Crystal & System & Functional & Remark & Result \\
\hline
wet-etch step in which NH$_3$ in water breaks the Si-O bond of the SiO$_2$ cluster model SiF$_3$-OSiH$_3$ & explicit solvation by 3 further H2O, 1 mol dm⁻³ etchant, by an associative mechanism & ωB97M-V/C-PCM//B3LYP-D4 & this method missed its lab check; the change with temperature is unreliable; another of the molecules may react from a side branch more easily & decadic logarithm of the Eyring–Polanyi rate per bond in s⁻¹ at 80 °C with etchant at 1 mol dm⁻³ 5.9 \\
Mo–O bond cleavage in MoO$_2$(OH)-OMoO$_2$OH (MoO$_3$ cluster model) by HF$_2$⁻ and NH$_4$⁺ in aqueous solution & 3 extra explicit H2O, [preassociated etchant] = 1 M, via initial coordination of the entering group to the metal & LC-ωPBE-D3(BJ)/SMD//B3LYP-D4 & this method missed its lab check; the change with temperature is unreliable; a lower path may exist; the metal has fewer neighbors than in many solids, so may react far more easily than its film; the metal may hold too few waters; ωB97M-V's barriers on metals are below measured ones; forms with a further bridge, which can be much lower, were left out & log10 of the reaction rate per bond in 1/s from the Eyring equation at 80 °C with the preassociated etchant complex at 1 M 6.6 \\
aqueous cleavage of the Sn-O bond of Sn(OH)3-OSn(OH)2CH3 (a cluster model of a tin-oxo resist) by H2O2 (keeping its O-O bond) & extra explicit waters: 3, etchant: 1 M, path: new group binds to the metal first & PBE0-D3(BJ)/SMD//B3LYP-D4 & this method missed its lab check; the metal has fewer neighbors than in many solids, so may react far more easily than its film; the metal may hold too few waters; ωB97M-V's barriers on metals are below measured ones; forms with a further bridge, which can be much lower, were left out & decadic logarithm of the Eyring–Polanyi rate per bond in s⁻¹ at 25 °C with etchant at 1 mol dm⁻³ 5.2 \\
Mo–O bond scission in MoO$_2$(OH)-OMoO$_2$OH, a molecular model of MoO$_3$, via acidic hydrolysis with H$_3$O⁺ in water & hydrolysis in 1 M etchant with 6 extra explicit solvent waters & r2SCAN-D4/SMD//B3LYP-D4 & this method missed its lab check; the change with temperature is unreliable; the metal has fewer neighbors than in many solids, so may react far more easily than its film; the metal may hold too few waters; ωB97M-V's barriers on metals are below measured ones; forms with a further bridge, which can be much lower, were left out & decadic logarithm of the Eyring–Polanyi rate per bond in s⁻¹ at 80 °C with etchant at 1 mol dm⁻³ 7.1; decadic logarithm of the Eyring–Polanyi rate per bond in s⁻¹ at 160 °C with etchant at 1 mol dm⁻³ 6.2 \\
H$_3$PO$_4$-induced splitting of the Si–N bond in a water-solvated silicon nitride cluster (Si(OH)$_3$-NHSiH$_3$) & explicit solvation by 4 further H2O, 1 mol dm⁻³ etchant, by an associative mechanism & PBE0-D3(BJ)/SMD//B3LYP-D4 & this method missed its lab check; the change with temperature is unreliable; ωB97M-V's Si-N barriers are far below those from measured etch rates & decadic logarithm of the Eyring–Polanyi rate per bond in s⁻¹ at 80 °C with etchant at 1 mol dm⁻³ 5.3; decadic logarithm of the Eyring–Polanyi rate per bond in s⁻¹ at 160 °C with etchant at 1 mol dm⁻³ 4.8 \\
Si nitride Si-N bond cleavage by OH⁻ (SiF$_3$-N(SiH$_3$)$_2$ cluster, aqueous phase) & explicit solvation by 6 further H2O, 1 mol dm⁻³ etchant, by an associative mechanism & LC-ωPBE-D3(BJ)/SMD//B3LYP-D4 & this method missed its lab check; the change with temperature is unreliable; ωB97M-V's Si-N barriers are far below those from measured etch rates & decadic logarithm of the Eyring–Polanyi rate per bond in s⁻¹ at 80 °C with etchant at 1 mol dm⁻³ 2.3 \\
HCl-induced splitting of the Si–N bond in a water-solvated silicon nitride cluster (Si(NHSiH$_3$)$_2$F-NHSiH$_3$) & associative route in 1 M pre-associated etchant with 3 extra explicit solvent waters & PBE0-D3(BJ)/SMD//B3LYP-D4 & this method missed its lab check; the change with temperature is unreliable; ωB97M-V's Si-N barriers are far below those from measured etch rates & log10 of the reaction rate per bond in 1/s from the Eyring equation at 80 °C with the preassociated etchant complex at 1 M 2.9 \\
the aqueous cleavage of the Si-Si bond of Si(OH)-Si at a corner of a ten-atom cage cut from silicon and capped with H, as on a (111) face (a cluster model of silicon) by OH⁻ with N(CH3)4⁺ & 3 further explicit waters, etchant at 1 mol/L, its parts already together, direct path with no adduct & r2SCAN-D4/SMD//B3LYP-D4 & this method missed its lab check; the change with temperature is unreliable; a lower path may exist & log10 of the reaction rate per bond in 1/s from the Eyring equation at 80 °C with the preassociated etchant complex at 1 M 2.6 \\
Si-C bond rupture in the Si(OH)$_3$-C$_2$H$_5$ model cluster by acid hydrolysis with H$_3$O⁺(aq), representing a pristine or plasma-processed low-k film & 3 additional explicit water molecules, 1 M etchant, dissociative pathway & LC-ωPBE-D3(BJ)/SMD//B3LYP-D4 & this method missed its lab check; the change with temperature is unreliable; probably too high, as the hydronium must stay beside the bond & decadic logarithm of the Eyring–Polanyi rate per bond in s⁻¹ at 80 °C with etchant at 1 mol dm⁻³ -14.4; decadic logarithm of the Eyring–Polanyi rate per bond in s⁻¹ at 160 °C with etchant at 1 mol dm⁻³ -11.1 \\
the aqueous cleavage of the In-As bond of In(OH)2(H2O)-AsH2 (a cluster model of InAs) by acid hydrolysis with H3O⁺ & 1 further explicit water, etchant at 1 mol/L, hydrolysis & PBE0-D3(BJ)/SMD//B3LYP-D4 & this method missed its lab check; the change with temperature is unreliable; the metal has fewer neighbors than in many solids, so may react far more easily than its film; the metal may hold too few waters; with so few waters the barrier may be far off; ωB97M-V's barriers on metals are below measured ones & decadic logarithm of the Eyring–Polanyi rate per bond in s⁻¹ at 80 °C with etchant at 1 mol dm⁻³ -1.3; decadic logarithm of the Eyring–Polanyi rate per bond in s⁻¹ at 160 °C with etchant at 1 mol dm⁻³ 0.7 \\
wet-etch step in which H$_3$PO$_4$ in water breaks the Si-N bond of the SiBN cluster model SiF$_3$-NHBH$_2$ & explicit solvation by 3 further H2O, 1 mol dm⁻³ etchant, by an associative mechanism & r2SCAN-D4/SMD//B3LYP-D4 & this method missed its lab check; the change with temperature is unreliable; ωB97M-V's Si-N barriers are far below those from measured etch rates & decadic logarithm of the Eyring–Polanyi rate per bond in s⁻¹ at 80 °C with etchant at 1 mol dm⁻³ 3.7; decadic logarithm of the Eyring–Polanyi rate per bond in s⁻¹ at 160 °C with etchant at 1 mol dm⁻³ 3.5 \\